Computed values

At the LAK level, a (110) slab of Pb₇S₅Se₂ [P1̄, no. 2] (film 8.2 angstroms in thickness) shows a computed band gap of 1.56 eV.
At the HSE06 level, the (110) surface of NaBa2O6I [Fm-3m] (5.9 Å film) shows a computed band gap of 3.91 eV.
At the HSE06 level, a (010) slab of RbI₃ [Pnma, no. 62] (film 13.1 angstroms in thickness) shows a computed band gap of 2.83 eV.
At the r²SCAN+rVV10 level, the (100) surface of ZrNi2Cu [I4/mmm] (7.6 Å film) shows a computed band gap of 0.00 eV.
According to r²SCAN, the (010) surface of Ba2SiO4 [P21/m] (11.4 Å film) has a computed band gap of 4.15 eV.
At the HSE06 level, a (010) film of HfAuN (about 10 Å thick (on the ordered crystal's own axes), with Hg for the outermost Au) shows a computed band gap of 0.00 eV.
According to HSE06+D3(BJ), VHf₂S₃Se₃ [Cm, no. 8] (remark: doubtful) has a computed band gap of 0.38 eV.
At the optB86b-vdW level, Sr₄SbBr₅ [C2/m, no. 12] shows a computed band gap of 1.52 eV.
According to r²SCAN+SOC, the (110) surface of HfAlC2 [P4/mmm] (13.5 Å film) has a computed band gap of 0.00 eV.
According to HSE06, BiGaPt₂Zr₂ [I4̄2d, no. 122] has a computed band gap of 1.26 eV.
At the HSE06 level, the (001) surface of CdHgTe2 [Pnma] (12.1 Å film) shows a computed band gap of 1.50 eV.
According to r²SCAN+SOC, a (100) slab of Pt₂YSi [Pnma, no. 62] (film 10.9 angstroms in thickness) has a computed band gap of 0.00 eV.
At the PBEsol level, a (010) slab of CuP₄ [P2₁/c, no. 14] (film 7.3 angstroms in thickness) shows a computed band gap of 0.00 eV.
According to HISS, the (11-20) surface of PbSnPo2 [R-3m] (9.2 Å film) has a computed band gap of 0.84 eV.
At the HSE06 level, Ni₂Co₃Ru₃ [Pmm2, no. 25] shows a computed band gap of 0.00 eV.
At the PBEsol+DMFT level, CoVAs [Pnma, no. 62] shows a computed band gap of 0.00 eV.
According to PBEsol, the (010) surface of Cs2SiH2F4 [C2/m] (8.8 Å film) has a computed band gap of 3.87 eV.
At the GW (G₀W₀@PBEsol) level, LiZr2N3 [P-3m1] shows a computed band gap of 2.48 eV.
At the HSE06 level, BaCoS2O8 [C2/m] shows a computed band gap of 4.61 eV.
According to PBEsol, a (010) slab of K₂CsCl₃ [Immm, no. 71] (film 13.1 angstroms in thickness) has a computed band gap of 4.87 eV.
According to HSE06, PbSn₄In₃Co₄ [Amm2, no. 38] has a computed band gap of 0.00 eV.
At the LDA level, a (0001)-oriented film of PdCo₃ (roughly 8 Å in thickness, outermost Pd sites occupied by Ni) shows a computed band gap of 0.00 eV.
At the HSE06 level, a (100) slab of Ni₂UAs₂ [P4/nmm, no. 129] (film 8.3 angstroms in thickness) shows a computed band gap of 0.00 eV.
At the rSCAN level, ordered Mo₀.₅W₀.₅Pt₂ [Pmmn, no. 59] shows a computed band gap of 0.00 eV.
According to HSE06+D3(BJ), VSnSe4 [C2/m] has a computed band gap of 0.00 eV.
According to PBEsol, a (10-10) film of PtAg5 (about 13 Å thick ({11-20} on the underlying hexagonal axes), with Cu for the outermost Ag) has a computed band gap of 0.00 eV.
At the HSE06 level, a (001) slab of MgSrGe [Pnma, no. 62] (film 8.5 angstroms in thickness) shows a computed band gap of 0.33 eV.
According to HSE06, Y₃Sb₂Se [P3̄m1, no. 164] has a computed band gap of 0.00 eV.
At the HSE06 level, Al₂RhRu [P4/mmm, no. 123] shows a computed band gap of 0.00 eV.
At the HSE03 level, Sn₄Rh [I4₁/acd, no. 142] shows a computed band gap of 0.00 eV.
According to HSE06, the (100) surface of CuAuSn [I4/mmm] (8.2 Å film) has a computed band gap of 0.00 eV.
At the PBE0 level, Ge [I4/mmm, no. 139] (remark: doubtful: the run may have ended in a false, metastable or unconverged electronic or spin state) shows a computed band gap of 0.00 eV.